First-principles data

| Formula | Symmetry | Case | Method | Remark | Result |
|---|---|---|---|---|---|
| bare TiN(100) surface | - | surface N atom (bonded to 5 Ti, and to Mo of the adsorbate; 0.1 Å below the adsorbate-free surface's top heavy atom) beside intact adsorbed MoO2Cl2, adsorbed at an areal density of 0.86/nm² | r²SCAN+rVV10 | - | length of the shortest nitrogen–titanium bond 1.98 Å; d_max(N–Ti) 2.17 Å; substrate–adsorbate bond distance d(N–Mo) 2.02 Å |
| cyclo[CH2CH2CH2CH2CH2CH2CH2CH2]_ads → cyclo[CH2CH2CH2CH2CH2CH2CH2CH]_ads + H_ads at the rhodium (211) surface | - | - | rev-vdW-DF2 | not checked against measurements | reaction energy with each species adsorbed separately -0.19 eV |
| bare AlN(10-10) surface | - | surface Al atom (bonded to 3 N, and to C of the adsorbate; 0.2 Å above the adsorbate-free surface's top heavy atom) beside reacted SiHMe3 (split into C2H7Si (on Al and N) and CH3 (on Al)), adsorbed at an areal density of 1.08/nm² | r²SCAN ΔSCF on r²SCAN+rVV10 geometries | its lab check passed, but had no case like this; its calibration, in a metal, may not carry over; other products may be lower | Al 2p3/2 XPS binding energy referred to the vacuum level of the surface before adsorption and calibrated to a single measured peak 77.91 eV |
| gas-phase reaction Hf(N(CH3)2)4 + Si(OH)(NH2)3 → Hf(OSi(NH2)3)(N(CH3)2)3 + HN(CH3)2 | - | second reactant: a molecular model of a silanol on nitride; surface modeled: silicon nitride | ωB97X-D3(BJ) | the new group bends back onto the metal, which a surface may not allow | Hf–O internuclear separation for the new bond in the first-listed product 2.04 Å; MBO of the newly formed Hf–O bond in product 1 0.84; q_Hirshfeld(Hf) in product 1 0.72 e |
| Si(100)-(2×1), with one H on each dimer atom | - | reaction Si-H* + SnCl4 → Si-Cl* + SnHCl3, 1.18 nm² cell | rev-vdW-DF2//r²SCAN+rVV10 | r2SCAN+rVV10 missed its lab check on barriers | barrier height measured from the adsorbed state 0.89 eV; ETS − E(separated reactants) 0.53 eV |
| V2AlC | P63/mmc | hydrogen trapped by the carbon vacancy, hydrogen with 6 V in its first coordination shell | r2SCAN | - | lowest of the three local vibrational mode energies of H (host atoms fixed) 103 meV; energy quantum of the second-highest of the three localised hydrogen vibrations with the host held fixed 120 meV; ħω_max of the three H modes (fixed host) 120 meV |
| the gas-phase reaction SiCl(CH3)3 + cyclo[OSiH2OSiH2OSiH2OSiH2] → Si(CH3)3(OSiH2OSiH2OSiH2OSiH2Cl) | - | second reactant: a molecular model of a siloxane ring of four Si; surface modeled: silica | transition-state theory with Eckart tunneling on PW6B95-D3(BJ)//ωB97X-D3(BJ) | not checked against measurements | log₁₀ of the second-order rate constant (cm³ molecule⁻¹ s⁻¹) in the infinite-pressure limit at 100 °C -34.4; log₁₀ of the second-order rate constant (cm³ molecule⁻¹ s⁻¹) in the infinite-pressure limit at 200 °C -30.5; log₁₀ of the second-order rate constant (cm³ molecule⁻¹ s⁻¹) in the infinite-pressure limit at 300 °C -28.0; log₁₀ of the second-order rate constant (cm³ molecule⁻¹ s⁻¹) in the infinite-pressure limit at 400 °C -26.1 |
| one added water molecule (whole or as two hydroxyls) in amorphous In-Ga oxide (In:Ga = 3:1) | - | at a site beside a void where it rests at charge 0 as two hydroxyls, with O bonded to Ga at 1.94 Å, In at 2.18 Å, and O bonded to In at 2.21 Å, In at 2.23 Å | DD-PBE0 | a learned potential made the glass; not checked against measurements, and a related check on crystals missed; one site in one model | ΔE(molecule → 2 OH) -1.01 eV |
| Al(CH3CH(CH2)CH3)Cl/RuAl(100) (Al termination) | - | - | optB88-vdW//rev-vdW-DF2 | the same calculation in rev-vdW-DF2 missed its lab check | formation energy relative to Al(s), CH4(g), HCl(g) and H2(g) 0.19 eV |
| hydrogen interstitial defect in amorphous In-Ga-Zn oxide of metal composition In:Ga:Zn = 1:3:2 | - | model 8 (168 atoms/cell) | HISS | a learned potential made the glass; not checked against measurements | thermodynamic transition level (+1/-1) below EC (most favorable site per charge state, only hydride configurations at q = -1) -0.18 eV; E_CBM − ε(+1/-1), each charge state in its own ground-state site 0.26 eV |
| wurtzite GaN with Zn on 12.5% of the cation sites and Mo on 4.17% of the cation sites | - | stress-free, one quasi-random Ga40Zn6Mo2N48 cell, single domain | r²SCAN+rVV10 | - | e33^clamped-ion -0.89 C m⁻²; internal-strain part of the piezoelectric stress constant e33 1.71 C m⁻²; C33 (clamped-ion) 440 GPa |
| reaction NiCp(NO)* → Ni(Cp)* + NO* on Ni-terminated δ-Ni2Si(100) (axes b < a < c) | - | - | harmonic transition-state theory on RPBE//rev-vdW-DF2 | - | log10 k_fwd (s⁻¹) at 200 °C 9.4; log10 k_fwd (s⁻¹) at 300 °C 10.2; log10 k_fwd (s⁻¹) at 400 °C 10.8; log10(k_rev/s⁻¹) at 300 °C, per site at unit coverages 7.7; log10 of the fraction of gas-phase collisions with the surface that lead to reaction at 300 °C 0.0 |
| a free-standing (110) film of 6 cation layers cut from tetragonal (P42/nmc) ZrO2 | - | indexed on a 3.6 × 3.6 × 5.2 Å cell, with 1 × (O added as a peroxide) on each face per 26 Å² cell | r²SCAN+rVV10 | not checked against measurements; it may have no barrier to the lower form; only metastable | deviation of the cation interplanar spacing d_1,2 from its bulk value (planes indexed from the surface, averaged over the two film surfaces) 1.0 %; deviation of the cation interplanar spacing d_2,3 from its bulk value (planes indexed from the surface, averaged over the two film surfaces) 0.9 %; deviation of the cation interplanar spacing d_3,4 from its bulk value (planes indexed from the surface, averaged over the two film surfaces) 0.4 % |
| Mo(OH)(a) → MoO(a) + H(a) on the Si-terminated (112) face of the tetragonal polymorph of MoSi2 | - | - | harmonic transition-state theory on RPBE//rev-vdW-DF2 | - | log10 k_fwd (s⁻¹) at 200 °C -0.5; log10 k_fwd (s⁻¹) at 300 °C 1.7; log10 k_fwd (s⁻¹) at 400 °C 3.3; log10(k_rev/s⁻¹) at 300 °C, per site at unit coverages 0.2 |
| wurtzite Al0.67Sc0.33N with 16.7% La on the cation sublattice | - | (0001) film, equibiaxial strain +2%, one SQS realization, cell contents Al24Sc16La8N48 | r²SCAN+rVV10 | not checked against measurements | a-axis length 3.485 Å; c-axis length 5.037 Å |
| Tc–Pd pair (neutral atoms, isolated) | - | unrestricted formalism, lowest electronic state obtained | scalar-relativistic r²SCAN | spin-contaminated, so the true ground state's may differ | net number of unpaired spins at a separation of 0.6 Å 3 |